| Crystal | System | Functional | Remark | Initial-state Zn 1s binding-energy shift (relative to its element's mean in the defect-free film) [eV] | Initial-state Zn 1s binding-energy shift (relative to the same atom without the defect) [eV] |
|---|---|---|---|---|---|
| amorphous Ga-Zn oxide (Ga:Zn = 1:1) | Zn atom (bonded to 4 O; 3.25 Å from the defect) at interstitial H (charge +1; as a hydroxyl; nearest metals Zn at 2.3 Å, Zn at 2.4 Å, Zn at 2.5 Å, Zn at 2.8 Å and Zn at 3.2 Å) | r2SCAN meta-GGA | not checked against measurements; a learned potential made the glass; without the cell's charged background, about 0.2 eV higher per unit of positive charge; with the core hole its sign may differ | -0.58 | 0.16 |